First-principles data

| crystal | space group | theory | remark | calculated VBM–CBM gap [eV] |
|---|---|---|---|---|
| cubic YbPdSb | F-43m, no. 216 | r2SCAN meta-GGA | - | 0.00 |
| AgCoRuF6 | P-31c | r2SCAN+U | - | 0.85 |
| CsPuSeS | R3m | HSE06 hybrid DFT | - | 1.71 |
| Cu3Au12In | P4/mmm | r2SCAN meta-GGA | - | 0.00 |
| orthorhombic CaAg2Bi2 | Cmcm, no. 63 | HSE06 hybrid DFT | - | 0.00 |
| RbMo2O2F9 | P2/c | HSE06 hybrid DFT | - | 5.46 |
| MnCr3P6Te2O24 | P1 | HSE06 hybrid DFT | - | 1.68 |
| tetragonal SrPdPtGe2 | P4/nmm, no. 129 | r2SCAN meta-GGA | - | 0.00 |
| rhombohedral Cd3In2Se3S3 | R3, no. 146 | HSE06 hybrid DFT | - | 1.86 |
| tetragonal B2CS | I-42d, no. 122 | HSE06 hybrid DFT | - | 2.22 |
| orthorhombic Nd3Cu4Sn4 | Immm, no. 71 | r2SCAN meta-GGA | 4f levels left out | 0.00 |
| triclinic C16H28N2O4 | P-1, no. 2 | HSE06 hybrid DFT | - | 4.48 |
| monoclinic RbNaZnTe2 | C2/c, no. 15 | HSE06 hybrid DFT | - | 2.72 |
| monoclinic C16H18O2S | P21, no. 4 | r2SCAN+rVV10 | - | 3.37 |
| monoclinic Rb2Cr(SO4)2·6H2O | P21/c, no. 14 | r2SCAN+U | - | 2.32 |
| tetragonal Y2Ni4AuAs3 | P-4m2, no. 115 | r2SCAN meta-GGA | - | 0.00 |
| monoclinic SrEuBr4 | P2/m, no. 10 | r2SCAN+rVV10 | - | 1.36 |
| GaCr3S5 | P1 | HSE06 hybrid DFT | - | 1.65 |
| tetragonal LaIr4Ge6 | I-42m, no. 121 | r2SCAN meta-GGA | - | 0.00 |
| tetragonal LaEuRu4Si4 | P4/mmm, no. 123 | r2SCAN meta-GGA | - | 0.00 |
| cubic SrCo3Pd4O12 | Im-3, no. 204 | HSE06 hybrid DFT | - | 0.00 |
| tetragonal RbTlSnI4 | I4mm, no. 107 | HSE06 hybrid DFT | - | 1.13 |
| LaCu4Ga | F-43m | HSE06 hybrid DFT | - | 0.30 |
| tetragonal Mg6NiCoO8 | P4/mmm, no. 123 | HSE06 hybrid DFT | - | 4.45 |
| monoclinic Rb3Mn2PaO8 | C2, no. 5 | HSE06 hybrid DFT | - | 2.26 |
| tetragonal MgNb2Rh3 | P4/mmm, no. 123 | r2SCAN meta-GGA | - | 0.00 |
| monoclinic LaWBO6 | P21, no. 4 | HSE06 hybrid DFT | - | 5.49 |
| orthorhombic C4H8Cl3MnN | Cmc21, no. 36 | HSE06 hybrid DFT | - | 5.36 |
| monoclinic FrAgCu2Se2 | C2/m, no. 12 | HSE06 hybrid DFT | - | 2.63 |
| monoclinic CmPN3 | P21, no. 4 | HSE06 hybrid DFT | - | 0.31 |
| Ca2Mg2NiAs3 | P63/mmc | HSE06 hybrid DFT | - | 0.00 |
| triclinic Cr2Ti7O17 | P-1, no. 2 | r2SCAN+U | - | 1.69 |